First-principles data

ScSbTe [P4/nmm, #129], on the lattice of ScSbSe; HSE06; calculated VBM–CBM gap: 0.00 eV
FeLaF6 [Fm-3m, #225]; HSE06; calculated VBM–CBM gap: 5.21 eV
Sc2HgSe2Te2 [C2, #5], +1.5% biaxial strain in the (001) plane; HSE06; calculated VBM–CBM gap: 1.79 eV
Al2GaInN4 [I-4, #82], +3% biaxial strain in the (001) plane, other dimensions held; r2SCAN; calculated VBM–CBM gap: 2.16 eV